Σ99 (771)[1-10] symmetric tilt grain boundary in rock-salt MgO by DFT-PBEsol (remark: not checked against measurements; a lower structure may exist; the work of separation may be too high; may not be converged; may depend on the cell's size) -> ideal work of separation 2.14 J/m2